DFT results

With transition-state theory on r2SCAN+rVV10, we obtain for the reaction MoO2Cl2 → MoO2Cl* + Cl* at a full inhibitor layer of ethanethiol (bound by EtSH → C2H5S* + ½ H2; 5.0 per nm²), less one molecule per cell, on TiN (100), bare (1.78 nm² cell, gas at 10 Pa) (remark: not checked against measurements; from a constrained structure, not a true saddle; its electronic state is in doubt; other bonds change too; the inhibitors move aside, over an unknown barrier; with estimated vibrations) a log10 of the reverse rate constant in s⁻¹ at 400 °C of 7.1.
Calculations on the gas-phase dissociative ionization e⁻ + Zn(allyl)Cl → ZnCl⁺ + allyl + 2 e⁻ with r2SCAN-D4//ωB97X-D3(BJ) (remark: not checked against measurements) yield a thermochemical threshold at 0 K of 11.37 eV.
Calculations on the reaction TiCpCl* → TiCl* + (Cp)* on Si-terminated C54-TiSi2(111) precovered with 8.8 Si per nm² (1.36 nm² cell) with RPBE//rev-vdW-DF2 (remark: the saddle is mainly another motion than the bond's breaking) yield a reaction barrier measured from the adsorbed reactant of 1.21 eV and an Ea,rev (from separately adsorbed products) of 0.24 eV.
Calculations on the reaction acac* → CH3C(O)CC(CH3)O* + H* on Al/Ni-terminated NiAl(110) (acac: acetylacetonate) with optB88-vdW//rev-vdW-DF2 (remark: the same calculation in rev-vdW-DF2 missed its lab check) yield a reaction barrier measured from the adsorbed reactant of 0.75 eV.